First-principles data

| Crystal | Space group | System | Method | Remark | Result |
|---|---|---|---|---|---|
| β-Si3N4 | P63/m | Cr on Si's site, charge -1, spin 3/2, about Cs symmetry, nucleus: N with 2 Si at 1.68 Å and 1 Cr at 1.89 Å, 1.89 Å from the atom with the most spin | HSE06 | - | a_iso(¹⁴N) -4.47 MHz; dipolar hyperfine coupling T of ¹⁴N (A∥ = A_iso + 2T) 0.74 MHz; ¹⁴N NQCC -1.85 MHz; nuclear quadrupole coupling asymmetry η 0.25; N↑ − N↓ in the atom's Voronoi cell 0.027 electrons; site-projected net spin of s character (PAW sphere) -0.005 electrons |
| bare Ru(0001) | - | (ethylcyclopentadienyl)(pyrrolyl)ruthenium adsorbed on a full inhibitor layer of acetic acid (bound by AcOH → C2H3O2* + ½ H2; 7.6 per nm²), less one molecule per cell,, 1.57 nm² cell | optB88-vdW//r²SCAN+rVV10 | not checked against measurements | adsorption energy for molecular (undissociated) adsorption, negative if favourable -0.78 eV |
| •Si≡N3 defect near the interface of Si3N4 on polar-face GaN | - | interface 2, GaN (000-1) (N face)/amorphous Si3N4, d = 5.1 Å into the Si3N4 | r2SCAN | one site in one model; the glass itself may hold the carrier; the same calculation in HSE06 missed its lab check | energy of the +1/0 transition level relative to the valence-band edge of GaN 0.97 eV |
| reaction MoH2(EtCp)2* + O* → MoH2(cyclo[C(CH2CH2)CHCHCHCH])(EtCp)* + OH* on Mo(110) | - | - | optB88-vdW//rev-vdW-DF2 | this method puts whole depositions too far uphill | reaction energy with each species adsorbed separately 0.67 eV |
| hydroxylated m-ZrO2(-111) with 4.5 bridging OH/nm² | - | reaction O-H* + Si(nPr)(OMe)3 → O-Si(nPr)(OMe)2* + MeOH (Si(nPr)(OMe)3 = trimethoxy(propyl)silane), at a gas pressure of 10 Pa, in a 1.33 nm² simulation cell | transition-state theory on HSE06-D3(BJ)//r²SCAN+rVV10 | not checked against measurements | Arrhenius activation energy for desorption of the gaseous product at 250 °C 0.81 eV; decadic logarithm of the rate constant for release of the gaseous product from the surface in s⁻¹ at 250 °C 9.0 |
| the gas-phase dissociative electron attachment e⁻ + GaMeI2 → GaMeI⁻ + I | - | - | ωB97M-V//ωB97X-D3(BJ) | not checked against measurements | Eth (thermochemical, 0 K) 0.86 eV |
| the aqueous conversion of [In(C7H6N2)(OH)(H2O)4]²⁺ (octahedral, singlet, ligand bound by 1 ring N, protonated at ring N) to [In(C7H6N2)(OH)(H2O)3]²⁺ (trigonal bipyramidal, singlet, ligand bound by 1 ring N, protonated at ring N) | - | balanced by liquid water; ligand, in any protonation state: benzimidazole | ωB97M-V/SMD//B3LYP-D4 with no outer waters | not checked against measurements | standard Gibbs energy difference (products − reactants) at 25 °C 18.3 kJ mol⁻¹ |
| ZrO2 + 6.25 at.% Gd (cation basis), orthorhombic Pbca, antipolar, with 1.56% of O sites empty to balance the dopant charge | - | lattice-matched to the polar phase's (111) plane under -1% biaxial strain, own minimum-energy orientation, cation disorder from a single Zr30Gd2O63 SQS | r2SCAN | not checked against measurements | smallest of the three pseudocubic lattice parameters 5.053 Å; intermediate pseudocubic lattice parameter 5.116 Å; longest pseudocubic lattice parameter 5.266 Å |